DFT results

Within r²SCAN, hexagonal BaCaOS (space group P63mc) is found to have a mass density of 3.605 g/cm3, an avg. NN distance r_NN of 2.409 Å, an a of 4.297 Å, a length of lattice vector c of 12.99 Å and a mean radius of the first coordination shell around the calcium site of 2.137 Å.

Within MS0, trigonal Ti6C (space group P-31m) is found to have a computed band gap of 0.00 eV.